Simulation summary

Task: estimate the r2SCAN+rVV10 result for the reaction O-Fe(C5H5)* + H2O → O-Fe(OH)* + CpH (co-reactant's ligand exchange; following O-H* + FeCp2 → O-Fe(C5H5)* + CpH; the grafted Fe is bonded to one O and one OH of the surface) on α-cristobalite SiO2(101) with single silanols (one OH per surface Si) at 4.9 per nm² (1.63 nm² slab cell) (remark: this method missed its lab check on barriers).
Answer: activation barrier (from an intermediate) 0.79 eV, transition-state energy (relative to the separated reactants) -0.24 eV, reverse barrier (from an intermediate) 0.98 eV and overall barrier (largest rise from any state to a later one, desorption included) 1.79 eV